{"formula": "Ni2SeO", "sg": "P4/mmm", "case": "on the lattice of Ni2SO", "xc": "DFT (PBEsol)", "electronic density of states near the Fermi level (within about 0.2 eV) [states/eV per atom]": 0.774, "average v_F [10⁵ m/s]": 5.028, "largest local magnetic moment (spin contribution) [μ_B]": 0.000}
{"formula": "SnCdAu3", "sg": "#156", "case": "shear strain of +3.6% between the [11-20] and [0001] directions", "xc": "AM05", "electronic density of states near the Fermi level (within about 0.2 eV) [states/eV per atom]": 0.288}
{"formula": "AuC6", "sg": "#191", "xc": "optB88-vdW", "remark": "doubtful: it relaxed to a cell whose proportions differ from the given one's by over 8%", "electronic density of states near the Fermi level (within about 0.2 eV) [states/eV per atom]": 0.198}
{"formula": "NbTiSi2", "sg": "#71", "case": "+1% biaxial strain parallel to (001), zero out-of-plane strain", "xc": "DFT (PBE)", "electronic density of states near the Fermi level (within about 0.2 eV) [states/eV per atom]": 0.484, "average v_F [10⁵ m/s]": 5.319, "E(ε) − E(0) [meV/atom]": 2.866, "mean in-plane stress (negative in compression) [GPa]": 2.901}